With DFT-r2SCAN, we obtain for ScCuIn in #194 a volume of 18.7 Å³ per atom.
With DFT-r2SCAN, we obtain for CuAu-I ordered InGaAs2 in P-4m2 an electron-phonon coupling λ with 0.05 holes per atom in r2SCAN of 0.208, a logarithmic mean energy of the phonons that couple with 0.05 holes per atom in r2SCAN of 13.9 meV, a superconducting temperature by anisotropic theory with 0.05 holes per atom in r2SCAN of 0.0 K and a superconducting temperature with 0.05 holes per atom in r2SCAN of 0.0 K.
Calculations on Hf3PdC in #63 with DFT-r2SCAN yield a volume of 16.9 Å³ per atom.
With revTPSS, we obtain for MgFeGe in #129 a formation energy of -0.22 eV per atom.
Calculations on ZnMn2Te4 in #227 with DFT-r2SCAN yield a formation energy of -0.47 eV per atom.
Calculations on Na2C2O4 in P21/c (temperature: 300) with Boltzmann equation in the hybrid HSE06 yield a mean width of the phonons, as a share of their frequency, at 300 K by the Boltzmann equation in HSE06 of 12.74 %.
Calculations on TaBSe in P-3m1 with r2SCAN+rVV10 yield a formation energy of -0.88 eV per atom.
Calculations on Gd2Si2O7 in P-1 with DFT-r2SCAN yield a bulk modulus of 136 GPa.
With DFT-r2SCAN, we obtain for the (010) surface plane of Ca2Ni3Si5 in #72 (without spin polarization) a surface energy of 1.30 J/m².
Calculations on Cu8Be in #139 with DFT-r2SCAN yield a volume of 11.1 Å³ per atom.
With r2SCAN with independent particles and HSE06's gap, at 589 nm, we obtain for rutile stannic oxide in #136 a birefringence at 589 nm, if that lies below the direct gap of 0.073 and a refractive index at 589 nm, if that lies below the direct gap of 1.97.
With r2SCAN, for the best-conducting or the mean polarisation, we obtain for Ca2Al3Ge in R-3m (remark: above a zero of ε1 at 1.14 eV that is too damped to count) an energy of the lowest plasmon for the best-conducting or the mean polarisation of 13.80 eV.